Simulation summary

According to GGA-PBE, Ni<sub>8</sub>SiGe<sub>3</sub> (#187) (at 12 GPa) has a (V − V<sub>0</sub>)/V<sub>0</sub> of -5.663 %. At the PBE+D3(BJ) level, HfSSe (#156) (at 0.5 GPa) shows a (V − V<sub>0</sub>)/V<sub>0</sub> of -1.407 %. At the GGA-PBEsol level, Si<sub>5</sub>Ge<sub>3</sub>Sn<sub>2</sub> (#160) (at 1 GPa) shows a (V − V<sub>0</sub>)/V<sub>0</sub> of -1.495 %. According to GGA-PBEsol, Li<sub>4</sub>CuAsF<sub>3</sub> (#191) (at 1.5 GPa) has a (V − V<sub>0</sub>)/V<sub>0</sub> of -3.446 %. At the GGA-PBE level, MgGa<sub>2</sub>SiO<sub>6</sub> (#187) (at 4.5 GPa) shows a (V − V<sub>0</sub>)/V<sub>0</sub> of -3.372 %. At the PBE+D3(BJ) level, Ga<sub>2</sub>Al<sub>2</sub>Se<sub>3</sub>S (#156) (at 1.5 GPa) shows a (V − V<sub>0</sub>)/V<sub>0</sub> of -4.267 %. According to GGA-PBE, Sr<sub>2</sub>TiSnO<sub>6</sub> (#87) (at 8 GPa) has a (V − V<sub>0</sub>)/V<sub>0</sub> of -4.629 %. At the GGA-PBEsol level, ilmenite-type ZnGeO<sub>3</sub> (at 4.5 GPa) shows a (V − V<sub>0</sub>)/V<sub>0</sub> of -2.288 %.